Crystal; Space group; Case; Theory; Remark; Result
InGa2As2Sb; I-4m2; (100) surface, 8.4 Å film; optPBE-vdW; -; ionization energy 4.8 eV
Pt1 W1; Amm2; point defect V_{W}^0 (next to 8 Pt and 4 W), 36-atom cell, Pt-rich; BEEF-vdW; doubtful: it includes the strain energy of another functional's geometry; defect formation energy 2.3 eV
Ba1 Ca1 In1 Zn1(1 1 0); F-43m; 11.1 Å film; BEEF-vdW; doubtful: it includes the strain energy of another functional's geometry; E_surf 0.5 J m⁻²
Na2SnF6 (sodium hexafluorostannate); P-31m; point defect Pb_{Na}, 1 in 6; DFT (PBEsol); -; substitutional energy 3.8 eV
GaAlP2; Pmm2; Si substituting for Al (site 1 of 2), 16.7% Si; DFT (r2SCAN); -; "lattice parameter a 3.857 Å; lattice constant b 11.62 Å; unit-cell parameter c 5.402 Å; ⟨d⟩ from the doped site to its 4 NNs 2.291 Å; relative change in volume per atom -1.129 %"
N2 Ti3 Zr1; Amm2; point defect V_{Ti}^0 (site 2 of 2), 24-atom cell, from the pure elements; DFT-LDA; doubtful: it includes the strain energy of another functional's geometry; defect formation energy 4.5 eV
Ge1 Sc1 Te1; P4/nmm; -; DFT-LDA; -; density of states within about 0.2 eV of the Fermi energy 0.489 states/eV per atom
Y3Cu4Si2; C2/m; (001) surface, 23.0 Å film; GAM; doubtful: the cells may differ in a second way, such as a distortion that only some of them made, so their differences needn't come from the stated change; density of states within about 0.2 eV of the Fermi energy 0.557 states/eV per atom
Ga8 P5 Sb3; R3; point defect P_{i}^0, 32-atom cell, from the pure elements; TM; doubtful: it includes the strain energy of another functional's geometry; defect formation energy 1.7 eV
LaO2; C2/m; (010) surface, 8.2 Å film; PET-OMAD-S+D3(BJ) (machine-learned potential); -; E_surf 0.9 J m⁻²
Ag1 Al1 Cd1 Te3(0 1 0); Cm; 8.9 Å film; r2SCAN+D4; -; E_surf 0.3 J m⁻²
Ag2 Cu7; R-3; -; DFT (PBEsol); -; average volume per atom 13 A^3/atom